## Y3PtZn2 (space group P4/mmm)
MACE-MPA-0 (machine-learned potential) results
bulk modulus B_0: 68 GPa

## BaSrAuAg (space group F-43m)
PET-OMat-S (machine-learned potential) results
bulk modulus B_0: 28 GPa

## Cd3HgSSe3 (space group Pm)
Stillinger-Weber (force field) results
bulk modulus B_0: 56 GPa

## Bi₂V₂ZrSc (space group I4mm, tetragonal)
PBEsol results
bulk modulus B_0: 104 GPa

## Pb₂GaFe₃ (space group P6/mmm, hexagonal)
MACE-MPA-0 (machine-learned potential) results
bulk modulus B_0: 88 GPa

## GeSi₁₁ (space group P3m1, trigonal)
PBEsol results
bulk modulus B_0: 92 GPa

## Zn₂La₇Ca (space group Amm2, orthorhombic)
SevenNet-0 (machine-learned potential) results
bulk modulus B_0: 26 GPa

## CaMg3Au4 (space group P4/mmm)
PBEsol results
bulk modulus B_0: 79 GPa